Calculations on YBiO2I2 (space group P4mm) with MS2 (remark: doubtful: it includes the strain energy of another functional's geometry) yield a formation energy of -2.0 eV per atom.

Calculations on Mo<sub>2</sub>Co<sub>5</sub>NiAl<sub>4</sub> (space group I4/mmm) with EAM (force field) (remark: doubtful: it relaxed to a cell whose proportions differ from the given one's by over 8%) yield a volume of 14 Å³ per atom.